Computed values

YIn$_2$N$_3$ (No. 71), (010) surface, film thickness 7.2 Å by PBEsol => surface energy per unit area 0.94 J/m²
In$_2$AsSb (No. 160), neutral In monovacancy (next to 3 As and 1 Sb), supercell size: 32 atoms, reference: pure elements by PBEsol => energy of formation 2.66 eV
AlAs (Pa-3), neutral Al interstitial, 32-atom cell by PBE+D3 => computed E$_{LUMO}$ − E$_{HOMO}$ 0.000 eV
CdHgCl$_4$ (No. 12), ultrathin sheet, 2L by LDA => ionization potential 7.83 eV